DFT results

## V_O in a-In-Ga-Zn-O (In:Ga:Zn = 5:1:3), structure 3, 168 atoms per cell
HSE06 (relaxed in HSE06) + transition-state theory with r2SCAN prefactors results
remark: a learned potential made the glass; not checked against measurements
lg(D / cm² s⁻¹) at 100 °C for q = +2: -21.8
lg(D / cm² s⁻¹) at 200 °C for q = +2: -17.3
lg(D / cm² s⁻¹) at 300 °C for q = +2: -14.3
lg(D / cm² s⁻¹) at 400 °C for q = +2: -12.3

## SiO2(101) surface in the α-cristobalite phase with a silanol number of 4.9 OH/nm² (single silanols), etch step (*O)3Hf(OH) + HCl(g) → (*O)3HfCl + H2O(g) (HCl replacing OH; Hf in place of the reacting Si atom), periodic slab with a lateral area of 1.63 nm²
HSE06-D3(BJ)//r2SCAN+rVV10 results
remark: not checked against measurements; a lower adsorbed state, with the proton already passed, may exist
adsorption energy of the pre-reaction complex (negative if exothermic): -0.53 eV

## an O vacancy in amorphous In-Ga-Zn oxide (In:Ga:Zn = 1:3:2), mean over samples
HISS + transition-state theory with r2SCAN prefactors results
remark: a learned potential made the glass; not checked against measurements
log₁₀ D_eff (cm² s⁻¹) at 100 °C, accounting for trapping in charge state 0, with the Fermi level at the conduction-band minimum: -34.6
log₁₀ D_eff (cm² s⁻¹) at 200 °C, accounting for trapping in charge state 0, with the Fermi level at the conduction-band minimum: -27.4
log₁₀ D_eff (cm² s⁻¹) at 300 °C, accounting for trapping in charge state 0, with the Fermi level at the conduction-band minimum: -22.8
log₁₀ D_eff (cm² s⁻¹) at 400 °C, accounting for trapping in charge state 0, with the Fermi level at the conduction-band minimum: -19.5

## aqueous oxidation of the Ge-Ge bond of Ge(GeH3)(OH)2-GeH3 (a cluster model of germanium) by peracetic acid with HF, microsolvated by 3 additional waters, 1 M etchant with its components preassociated, oxidation via a stepwise route
LC-ωPBE-D3(BJ)/SMD//B3LYP-D4 results
remark: this method missed its lab check; B3LYP-D4 and ωB97M-V disagree, so the saddle may be misplaced; ωB97M-V's barriers for Ge and SiGe are far above those from measured etch rates
Gibbs free energy barrier at 25 °C (largest rise from the reactants or any preceding minimum): 117.5 kJ/mol
base-10 logarithm of the per-bond Eyring rate in s⁻¹ at 25 °C and a pre-associated etchant concentration of 1 mol L⁻¹: -7.8

## surface reaction SiH2F2* → SiHF2* + H* on the Ni-terminated δ-Ni2Si(100) surface (axes b < a < c)
optB88-vdW//rev-vdW-DF2 results
remark: the same calculation in rev-vdW-DF2 missed its lab check; it probably has a faster way to split
forward barrier Ea,fwd, referenced to the adsorbed reactant: 0.11 eV
apparent activation energy relative to the gas-phase reactant: -1.52 eV

## substrate-free HfO2 film 6 cation layers thick, cut parallel to the (001) plane of the antipolar Pbca crystal, indexing cell 10.0 Å × 5.2 Å × 5.0 Å, HF uptake of 2 per 52 Å² per side
r2SCAN+rVV10 results
remark: not checked against measurements
effective coordination number (ECN) in cation layer 1 from the surface, top and bottom averaged: 6.1
effective coordination number (ECN) in cation layer 2 from the surface, top and bottom averaged: 6.8
effective coordination number (ECN) in cation layer 3 from the surface, top and bottom averaged: 6.8

## gas-phase dissociation LaCl2(OiPr) → LaCl2 + OiPr
r2SCAN-D4//ωB97X-D3(BJ) results
remark: not checked against measurements
BDE(0 K): 4.82 eV

## the aqueous equilibrium [Ti(OH)4(H2O)2] + C3H6O3 ⇌ [Ti(C3H4O3)(OH)2(H2O)2] + 2 H2O, ligand, in any protonation state: L-lactate
ωB97M-V/C-PCM//B3LYP-D4 with no outer waters results
remark: not checked against measurements, and ωB97M-V/SMD's mean absolute error on binding constants is 8.1 log units
base-10 logarithm of the equilibrium constant at 25 °C: 7.9

## unsupported (112) nanosheet comprising 8 cationic layers of t-ZrO2 (P42/nmc), 3.6 × 3.6 × 5.2 Å cell setting, each surface with 1 × (2 N in place of 3 O) per 37 Å² cell
r2SCAN+rVV10 results
remark: not checked against measurements; it may have no barrier to the lower form; only metastable
in-plane polar displacement of cations relative to anions at the film centre (magnitude): 0.011 Å
mid-film cation–anion polar displacement (out-of-plane magnitude): 0.026 Å

## the aqueous cleavage of the Si-O bond of Si(OH)2F-OSiH3 (a cluster model of SiO2) by HF, no further explicit waters, etchant at 1 mol/L, associative path
ωB97M-V/C-PCM//B3LYP-D4 results
remark: this method missed its lab check; the change with temperature is unreliable
log10 k (Eyring, per bond, k in s⁻¹, 80 °C, 1 M etchant): -2.6

## Si(001)-2x1 with a chemisorbed Cl layer, band of the antisymmetric Ge-H stretch of GeH3 bonded to Ge (2 modes per cell) at the reacting site after the step GeH4(g) + Cl* → GeH3* + HCl(g) (at a surface Ge atom next to Si), lateral cell size 2.4 nm²
r2SCAN+rVV10 results
remark: not checked against measurements; this method's intensities are noisy on Si and Ge, and weak ones by twofold or more; the product may have lower forms
IIR per cell (E ⊥ surface): 1.0 km/mol

## gas-phase reaction WFCl5 → WCl5 + F
a collision-limit estimate on ωB97M-V//PBE0-D3(BJ) results
remark: not checked against measurements; spin-orbit coupling is treated only roughly
upper limit of log10 k∞ (k∞ in s⁻¹) at 200 °C: -20.6
upper limit of log10 k∞ (k∞ in s⁻¹) at 300 °C: -14.0
upper limit of log10 k∞ (k∞ in s⁻¹) at 400 °C: -9.4

## the aqueous cleavage of the Y-O bond of Y(OH)2(H2O)-OSi(OH)3 (a cluster model of a silicate of Y) by acid hydrolysis with H3O⁺, 3 further explicit waters, etchant at 1 mol/L, hydrolysis
ωB97M-V/SMD//B3LYP-D4 results
remark: this method missed its lab check; includes the metal's uptake of water; the metal may hold too few waters; forms with a further bridge, which can be much lower, were left out
ΔG of the reactant complex vs. separated reactants (25 °C): -92.4 kJ/mol
Gibbs energy of activation Δ‡G from separated reactants (yttrium–oxygen bond cleavage, T = 25 °C): -53.6 kJ/mol
ΔG of the product complex vs. separated reactants (25 °C): -65.9 kJ/mol

## bare tungsten(110), reaction HfI4 → HfI3* + I* at a full inhibitor layer of butylphosphonic acid (bound by BuPO3H2 → PC4H10O3* + ½ H2; 5.4 per nm²), less one molecule per cell,, surface cell area 1.48 nm², p = 10 Pa
transition-state theory on rev-vdW-DF2//r2SCAN+rVV10 results
remark: not checked against measurements; from a constrained structure, not a true saddle; the inhibitors move aside, over an unknown barrier; the reference layer relaxed to a lower form; the top may be a constrained point on the way into the layer; with estimated vibrations
Arrhenius activation energy of the reaction from the adsorbed state at 250 °C: 1.77 eV
log10[k(250 °C)/s⁻¹] for the adsorbed precursor state reacting: -5.0
log10 of the rate constant of the reverse reaction in s⁻¹ at 250 °C: 7.6
log10(r_fwd / s⁻¹) per site at 250 °C, reverse reaction neglected: -14.4

## an isolated pair of neutral Si and W atoms, lowest electronic state found, relative to the separate atoms
scalar-relativistic Hartree-Fock results
remark: not checked against measurements; lacks spin-orbit coupling, which matters here
interatomic potential at 1.5 Å: 14.36 eV
interatomic potential at 1.6 Å: 9.245 eV
interatomic potential at 1.8 Å: 3.443 eV
interatomic potential at 2 Å: 0.824 eV
interatomic potential at 2.2 Å: -0.274 eV

## HfSiO4 (I41/amd), B on Si's site next to F on O's site, charge 0, Cs symmetry
RPBE at r2SCAN's lattice results
average B–O bond length over 3 bonds to the defect B: 1.400 Å
d_min(F–Hf) at the defect: 2.093 Å

## gaseous OsO2Cl2, name: dichlorodioxoosmium
ωB97M-V//ωB97X-D3(BJ) results
Os 5d weight in the hole orbital created by vertical ionization: 51 %
Cl 3p weight in the hole orbital created by vertical ionization: 33 %
O 2p weight in the hole orbital created by vertical ionization: 14 %
√⟨r²⟩ of the orbital emptied upon vertical ionization: 1.7 Å

## CH3CH2C surface species on a TaSi2(10-12) slab with silicon termination
r2SCAN+rVV10//rev-vdW-DF2 results
remark: the same calculation in rev-vdW-DF2 missed its lab check
energy of formation from CH4(g) and H2(g): 2.08 eV

## a-InGaZnO (In:Ga:Zn = 2:1:1) with one O atom replaced by F, at an O site with original bond lengths of 1.83 and 1.88 Å (Ga–O) and 2.12 Å (In–O), EF at the CBM, relative to ½F2 and ½O2
r2SCAN results
remark: a learned potential made the glass; not checked against measurements; one site in one model; in a larger cell the conduction band may take its electrons
formation energy in charge state -1: 1.44 eV

## O2/Al(111), clean surface, coverage 0.91 per nm², reacted: split into 2 × O (on Al), 1 O-O bond opened
r2SCAN+rVV10 results
ΔWF on adsorption: -0.08 eV
absolute Hirshfeld spin moment of the adsorbate: 0.00 Bohr magnetons

## gas-phase dissociative electron attachment e⁻ + SiF2(NEt2) → SiF2 + NEt2⁻
ωB97M-V//ωB97X-D3(BJ) results
remark: not checked against measurements
Eth (thermochemical, 0 K): 1.16 eV

## free-standing TiO2(110) thin film (rutile, P42/mnm, 4 cation layers), +2% in-plane biaxial strain, unpassivated
one-shot HSE06 on r2SCAN+rVV10 orbitals and geometries results
remark: this method missed its lab check; the k-mesh can miss a band edge
IE from the bulk valence band edge (two-face mean): 7.90 eV

## amorphous In-Ga-Zn oxide (In:Ga:Zn = 3:1:2), In atom (bonded to 6 O; 3.42 Å from the defect) at an O vacancy holding one H (charge +1; as H on metal; the missing O was bonded to 3 In and 1 Zn; nearest metals Zn at 1.8 Å, In at 2.1 Å, In at 2.5 Å, In at 2.6 Å and Zn at 3.6 Å)
r2SCAN results
remark: such values missed their lab check, which had only other elements; a learned potential made the glass
¹¹⁵In quadrupole coupling C_Q (eQV_zz/h): 123 MHz
asymmetry parameter η of the electric field gradient tensor: 0.51

## bare ruthenium(0001), reaction Ru(dmbd)(CO)3 → Ru(dmbd)(CO)2* + CO* (Ru(dmbd)(CO)3 = tricarbonyl(2,3-dimethylbutadiene)ruthenium) at a full inhibitor layer of acetylacetone (enol) (bound by Hacac → C5H7O2* + ½ H2; 2.5 per nm²), less one molecule per cell,, surface cell area 1.57 nm², p = 10 Pa
transition-state theory on r2SCAN+rVV10 results
remark: not checked against measurements; a higher saddle may lie on the way; an upper limit; the rate leaves out the wait in a deeper state, so may be far too fast; with estimated vibrations
lg(r_net / s⁻¹) per site, competing pathways excluded, T = 150 °C: 4.2
lg(r_net / s⁻¹) per site, competing pathways excluded, T = 250 °C: 4.1
lg(r_net / s⁻¹) per site, competing pathways excluded, T = 350 °C: 4.1

## underdense amorphous InGaZnO4 of density 5.24 g/cm³, O atom (bonded to 2 In and 1 Ga; 3.70 Å from the defect) at interstitial H (charge +1; as a hydroxyl; nearest metals Ga at 2.4 Å, Zn at 2.4 Å, In at 3.1 Å, Ga at 3.3 Å and Ga at 3.3 Å)
LAK on r2SCAN geometries results
remark: such values missed their lab check; a learned potential made the glass
C_Q(¹⁷O): 4.58 MHz

## GaP(110) surface without adsorbates, reaction Zn (adatom) + Ga (top layer) → Zn (top layer) + Ga (adatom) (an adatom's exchange into the top layer), 1.25 nm² slab cell
transition-state theory on HSE06-D3(BJ)//r2SCAN+rVV10 results
remark: not checked against measurements
log10 of the rate constant in s⁻¹ at 400 °C: 2.5
log10 of the rate constant in s⁻¹ at 550 °C: 4.4
log10 of the rate constant in s⁻¹ at 700 °C: 5.7

## gas-phase dissociative ionization e⁻ + BH2(NHMe) → BH2 + NHMe⁺ (rearranged) + 2 e⁻
CCSD(T)//ωB97X-D3(BJ) results
remark: not checked against measurements
Eth (thermochemical, 0 K): 11.81 eV

## dissociative ionization of gaseous InF2(NH2) by electron impact to give InF2 + NH2⁺ + 2 e⁻
r2SCAN-D4//ωB97X-D3(BJ) results
remark: not checked against measurements
Eth (thermochemical, 0 K): 13.72 eV

## bare AlN(10-10), surface Al atom (bonded to 3 N, and to N of the adsorbate; 0.1 Å below the adsorbate-free surface's top heavy atom) beside reacted SiMe3(NMe2) (split into C4H12NSi (on Al and N) and CH3 (on Al)), coverage 1.08 per nm²
PBEsol ΔSCF on r2SCAN+rVV10 geometries results
remark: its lab check passed, but had no case like this; other products may be lower
Al 2p3/2 binding energy shift relative to the substrate peak: 0.08 eV

## ordered Hf0.5Zr0.5O2 (Cmmm), oxygen-site arsenic, 4g position with 1 Hf + 2 Zr coordination, d_mean = 2.10 Å, using the chemical potentials of the elemental phases
r2SCAN with HSE06 band edges results
remark: not checked against measurements
formation energy (EF = Eg/2): 7.38 eV
ground-state defect charge for EF − EV = Eg/2: 3 e

## a shorted capacitor of polar (Pca21) HfO2 (001) between Ti-ended TiN(111) electrodes, 4 cation planes thick, rock-salt TiN strained to fit the film, abrupt single-domain model, polarization counted from cubic fluorite
r2SCAN+rVV10 results
remark: not checked against measurements; rough, as the film has no bulk-like middle
out-of-plane polarization at the film center normalized to the bulk value: 102 %

## RuF3 on Ru/Si-terminated RuSi(110) (CsCl prototype)
detailed balance with unit sticking on rev-vdW-DF2 results
remark: this method missed its lab check on binding energies
log10 of the desorption rate constant in s⁻¹ at 200 °C: -21.9
log10 of the desorption rate constant in s⁻¹ at 300 °C: -14.7
log10 of the desorption rate constant in s⁻¹ at 400 °C: -9.6